crystal	symmetry	system	functional	result
Al3GaN4	P-43m	-	r2SCAN	ω_max 874 cm⁻¹; ωLO,max at Γ 874 cm⁻¹; first moment of the normalized phonon density of states 504 cm⁻¹; first-moment Debye temperature 967 K; widest phononic band gap 16 cm⁻¹; zero-point energy 93.8 meV per atom
ZnMg3O4	Pm-3m	at 300 K	r2SCAN	cutoff frequency for 50% of the phonon heat transport 82 cm⁻¹; cutoff frequency for 90% of the phonon heat transport 347 cm⁻¹